When [Pb(CH2N5)(OH)(H2O)3] dissolved in water (roughly square pyramidal, singlet, ligand bound by 1 ring N; ligand, in any protonation state: 5-aminotetrazolate) is calculated with B3LYP-D4/C-PCM with no outer waters, the r(Pb–N_ring) is 2.541 angstrom, the r(Pb-OH) is 2.236 angstrom, the shortest Pb–O(aqua) bond length is 2.648 angstrom and the longest Pb–O(aqua) distance is 2.835 angstrom.